Calculated properties

With revM11, we obtain for ZnSnSSe [P6_3mc] (under biaxial strain of +1% in the (0001) plane, other dimensions fixed) a computed band gap of 5.23 eV.

With PET-OMAD-S (machine-learned potential), we obtain for Pt5Pd2Zn [I4/mmm] (under biaxial strain of +2.4% in the (100) plane) a volume of 14.8 Å³/atom.

Calculations on Mg5Pt6Al [Immm] with hybrid DFT (HSE06) yield a computed band gap of 0.00 eV.

With DFT (r2SCAN), we obtain for Sc2MnAuC [P4/mmm] (remark: not the ground state; doubtful) an elastic constant C44 of 68.09 GPa, a largest spin moment on one atom of 3.275 μB, an orbital moment of the most magnetic element of 0.021 μB, a Poisson's ratio (Hill average) of 0.233, a longitudinal speed of sound in a polycrystal of 5.558 km/s and a transverse speed of sound in a polycrystal of 3.280 km/s.

With DFT (r2SCAN), we obtain for LiAgScAlSe4 [Ama2] an energy of formation of -1.13 eV/atom.

With DFT-PBEsol, we obtain for CsRbLa2O4 [P-6m2] (remark: without LO-TO splitting) a top optical phonon of 425 cm-1.

Calculations on AgCu2VSe4 [P-42m] with MACE-MPA-0 (machine-learned potential) (remark: without LO-TO splitting) yield a top optical phonon of 303 cm-1.

Calculations on UCuSb2 [P4/nmm] with hybrid DFT (HSE06) yield a density of states within about 0.2 eV of the Fermi level of 0.387 states/eV per atom, a spin polarisation near the Fermi level of 54.52 % and a largest spin moment on one atom of 2.247 μB.

Calculations on Cd2Pb2SeTe3 [Amm2] with DFT (r2SCAN) yield a computed smallest direct gap of 1.294 eV.

With DFT-PBEsol, we obtain for In2ScAl5N8 [Cm] a static permittivity of 10.5.

Calculations on YAl3O6 [R-3] with vdW-DF yield a hole mass (harmonic mean over directions) of 1.408 m_e.

With TASK, we obtain for RbNa2Bi [Pmmn] (remark: doubtful) a hole mass (harmonic mean over directions) of 0.612 m_e.

With DFT-PBEsol, we obtain for YMgAsO [P4/nmm] a volume of 18.0 Å³/atom.

With DFT-PBEsol, we obtain for CaCu2Zn3O6 [P31m] an energy of formation of -1.32 eV/atom.

Experiment gives TaGe2 (P6222) a band gap of 0 eV (C40, a metal, no gap). With HISS, we obtain for TaGe2 [P6222] a computed band gap of 0.00 eV.

With vdW-DF2, we obtain for MnNbCo4 [F-43m] an energy of formation of -0.11 eV/atom.